| compound | symmetry | functional | result |
|---|---|---|---|
| tetragonal Mn2CoIr9 | P4/mmm, #123 | r²SCAN | PDOS(E_F) of manganese 3d orbitals per eV per atom of Mn 0.53; PDOS(E_F) of cobalt 3d orbitals per eV per atom of Co 0.71; PDOS(E_F) of iridium 5d orbitals per eV per atom of Ir 0.83 |
| monoclinic CaLa2ScBi4 | P2/m, #10 | r2SCAN+rVV10 | PDOS(E_F) of calcium 3d orbitals per eV per atom of Ca 0.28; PDOS(E_F) of lanthanum 5d orbitals per eV per atom of La 0.25; PDOS(E_F) of lanthanum 4f orbitals per eV per atom of La 0.098; PDOS(E_F) of scandium 3d orbitals per eV per atom of Sc 0.20; PDOS(E_F) of bismuth 6s orbitals per eV per atom of Bi 0.004; PDOS(E_F) of bismuth 6p orbitals per eV per atom of Bi 0.60 |